A dilute La solute on Pd's site in Pd3S in Cmcm was studied in r2SCAN (remark: with a chemical potential of -0.06 eV for the replaced atom), where its heat of solution from its element equals -2.65 eV.
Within r2SCAN, cubic antiperovskite Ca3PN is found to have a formation energy of -1.22 eV/atom.
Within r2SCAN, Mn at infinite dilution in Hf2TiN2 in No. 12 (remark: it replaces Ti) is found to have a heat of solution at saturation of 0.95 eV, a change of volume of -2.4 Å³ per solute atom and a solute moment of 2.8 μB.
An aluminum–sulfur defect pair (Al_{Si}–S_{O}) in alpha-quartz SiO2 was studied in HSE06 (remark: Al_Si–S_O(+3) may not be converged; shallow levels aren't counted), where its highest stable charge equals 3 e.
Within HSE06, a lithium dopant on a cadmium site (Li_{Cd}) in AgCuCdGeSe4 in No. 82 is found to have a transition level above valence band (0/-1) of 0.05 eV and a transition level below conduction band (0/-1) of 0.76 eV.
Within r2SCAN, the (010) face of Y5Al4 in No. 12 (terminated by Y5Al4 over Y5Al4) is found to have a tensile surface stress averaged over directions of 0.6 N/m.
Within r2SCAN, a neutral palladium vacancy (V_{Pd}) in NiPdSi2 in No. 11 (Pd-rich) is found to have a unrelaxed formation energy of 2.69 eV and a change of net moment of 0.0 μB.
The (100) surface of Ca2GeS4 in Pnma (ending in Ca over 2 S, from the bulk band edges) was studied in r²SCAN+rVV10, where its ionization energy equals 6.88 eV.